First-principles data

rev-vdW-DF2 predicts that the deposition of solid CoSi2 by CoH(PF3)4(g) + Si2Cl6(g) + 5/2 H2(g) → CoSi2(s) + 4 PF3(g) + 6 HCl(g) (remark: this method missed its lab check, putting depositions too far uphill) has a reaction energy from total electronic energies of 5.04 eV, a ΔG_rxn (200 °C, each gas at 1 bar) of 0.69 eV, a ΔG_rxn (300 °C, each gas at 1 bar) of -0.15 eV and a ΔG_rxn (400 °C, each gas at 1 bar) of -0.98 eV.

r²SCAN predicts that the Hf_{Nb} defect in tetragonal Nb4N3 [#139] (most favorable crystallographically distinct site) (remark: not checked against measurements) has a heat of solution of hafnium (references: bulk Hf and bulk Nb) of -1.14 eV.

rev-vdW-DF2 gives the surface reaction CH2CH(CH2)O_ads → CH2CHCH2_ads + O_ads on single-crystal Ir(100) (remark: not checked against measurements) a reaction energy relative to isolated adsorbed species, without coadsorbate interactions of -0.24 eV.

ωB97M-V/SMD//B3LYP-D4 gives the silicon nitride wet-etch step in which water, aided by HF, cleaves the Si-N bond of the model cluster Si(NHSiH3)2F-NHSiH3 in aqueous solution (3 additional explicit water molecules, 1 M etchant, associative mechanism) (remark: this method missed its lab check; another of the molecules may react from a side branch more easily; ωB97M-V's Si-N barriers are far below those from measured etch rates) a ΔG‡ at 25 °C (maximum rise in G from the reactants or any prior minimum) of 58.5 kJ/mol and a log10 of the Eyring rate constant per bond (s⁻¹) at 25 °C and 1 M etchant of 2.5.

r2SCAN+rVV10 on rev-vdW-DF2 geometries predicts that an ordered monolayer of the thiol C12H26S (R-SH → RS* + H*, R = dodecyl, H* on a surface anion) on bare tetragonal SrTiO3(001), TiO2-ended (coverage 4.95 molecules nm⁻², 3 per surface cell) (remark: not checked against measurements; protons moved, so the layer isn't quite the equation's product) has an average reaction energy per adsorbate (uncoated surface and gas as reference, negative = favourable) of -2.10 eV.

r²SCAN predicts that a C_{Si}-V_{Si} pair in 4H-SiC [#186] (hk configuration on the Si sublattice, M = 2 μB (q = 0) and 3 μB (q = -1), metastable geometry in the 0 charge state) (remark: may be a broken-symmetry spin state; the spin is unsure; such values missed their lab check) has an energy released on relaxing charge state 0 from the equilibrium geometry of charge state -1 to its own of 0.22 eV, a Huang–Rhys factor in charge state 0, starting from the geometry of charge state -1 of 3.0, an effective phonon energy at charge 0, 0/-1 configuration coordinate of 56 meV, an energy released on relaxing charge state -1 from the equilibrium geometry of charge state 0 to its own of 0.22 eV, a Huang–Rhys factor in charge state -1, starting from the geometry of charge state 0 of 3.0 and an effective phonon energy at charge -1, 0/-1 configuration coordinate of 56 meV.

r2SCAN+rVV10 predicts that Sr:Hf0.5Zr0.5O2 in the antipolar Pbca phase, 3.12 cation% Sr, with compensating V_O on 1.56% of O sites (in-plane lattice fixed to the polar phase's (111) plane at +3% biaxial strain, most stable orientation of this phase, one Zr16Hf15SrO63 special quasirandom structure) has an effective coordination number around Sr of 6.8, a mean bond length at Sr sites of 2.504 Å, an effective coordination number around Hf of 6.6, a mean bond length at Hf sites of 2.143 Å, an effective coordination number around Zr of 6.6 and a mean bond length at Zr sites of 2.162 Å.

rev-vdW-DF2 gives a 4-layer stack of H-MoTe2 in AbA BaB AcA CaC stacking (stacking sequence read from the bottom up, capital letters denote anions) (remark: not checked against measurements; sensitive to the choice of valence shells) a per-interface interlayer cohesive energy of 23.64 meV Å⁻².

HSE06 on r2SCAN geometries gives rutile GeO2 (P42/mnm) with Zr on 6.25% of the Ge sites (2.2×10²¹ cm⁻³) (periodic array of neutral dopants, at the undoped r2SCAN lattice, no spin-orbit coupling) (remark: not checked against measurements) a first moment of the lowest Zr d conduction-band level above the VBM of 5.74 eV, a bottom of the first Zr d level in the conduction band relative to the valence band top of 5.72 eV, an upper band edge of the lowest Zr d-like conduction-band state above the valence band maximum of 5.79 eV, a fractional occupation of the lowest Zr d level in the CB of 0.0 % and a share on Zr of the lowest Zr d level in the conduction band of 67 %.

B3LYP-D4/C-PCM gives the first intermediate in the aqueous cleavage of the Si-N bond of SiF3-N(CH3)SiH3 (a cluster model of SiCN) by water (helped by H3PO4) (3 further explicit waters, etchant at 1 mol/L, associative path; at this point: adduct) a Si–N(leaving group) distance of 1.715 Å, a Si-O bond length (entering group) of 1.820 Å and a new bond–leaving group bond angle of 89 °.

PBE0-D3(BJ)/SMD//B3LYP-D4 gives the aqueous cleavage of the Sn-O bond of Sn(OH)F2-OSn(OH)3 (a cluster model of SnO2) by H3PO4 (3 further explicit waters, etchant at 1 mol/L, a path on which the metal first binds the new group) (remark: this method missed its lab check; includes the metal's uptake of water; the metal may hold too few waters; forms with a further bridge, which can be much lower, were left out) a ΔG(separated reactants → reactant complex) at 25 °C of -111.2 kJ/mol, a free energy of the Sn–O bond-forming transition state TS1 relative to the isolated reactants at 25 °C of -93.5 kJ/mol, a relative Gibbs energy ΔG of the intermediate (bond uncleaved, incoming non-water group bound to the metal, 25 °C, separated reactants as zero) of -137.5 kJ/mol and a free energy of the product complex with respect to the isolated reactants at 25 °C of -123.7 kJ/mol.

r²SCAN predicts that GaAlAs2 (space group P-4m2) with 6.25% of the As atoms replaced by Se (1.4×10²¹ cm⁻³) (periodically doped ordered alloy, neutral impurities, r2SCAN cell parameters from before doping, excluding SOC) (remark: not checked against measurements; the sampled k-points may miss some valleys) has an E_F − E_C (undoped host with the same number of electrons in jellium) of 0.548 eV.

r²SCAN gives the Os_{Si} defect in cubic Mo3Si [#223] a Bader charge on Os of -1.23 e, an Os magnetic moment of 0 Bohr magnetons, a relaxation volume of 4.0 Å^3 and a nearest Os–Mo separation of 2.75 Å.

optB88-vdW//rev-vdW-DF2 predicts that the reaction MoCp(CO)2(NO)* → MoCp(CO)(NO)* + CO* on Mo(321) precovered with 10.8 NH per nm² (surface cell area 1.67 nm²) (remark: the same calculation in rev-vdW-DF2 missed its lab check on clean surfaces' barriers; the saddle has no imaginary mode on a rigid slab; an earlier saddle may be higher) has a transition-state energy referenced to the vapor-phase reactant of -1.57 eV.

ωB97X-D3(BJ) gives the transition state of the gas-phase protolysis SiH2I2 + CH3SH → SiHI2SCH3 + H2 (singlet path) a bond-breaking Si···H distance of 1.67 Å, a Si-H Mayer bond order (breaking bond) of 0.60, a bond-breaking H···S distance of 1.52 Å, a H-S Mayer bond order (breaking bond) of 0.57, an incipient Si–S bond distance of 2.27 Å and a Mayer's bond order for the nascent silicon-sulfur bond of 0.83.

rev-vdW-DF2 gives the reaction Si2H6* → 2 SiH3* on Si-terminated PtSi(011) (axes b < a < c) precovered with 15.8 Si per nm² (1.58 nm² cell) (remark: this method missed its lab check on clean surfaces' barriers; the search may have missed a lower arrangement of the layer) an activation energy from the adsorbed reactant of 1.03 eV, a transition-state energy referenced to the vapor-phase reactant of 0.61 eV and a transition-state destabilization relative to the clean surface, both energies referenced to the gas (positive = less stable) of 0.41 eV.